Zn randomly substituted for Rh in rhodium (Rh) (space group #225) (concentration of 12.0 per 100 host sites) was studied in PBEsol, where its shortest distance from Zn to the nearest Zn equals 2.65 Å, its shortest distance from Zn to the nearest Rh equals 2.64 Å and its shortest distance from Rh to the nearest Rh equals 2.62 Å.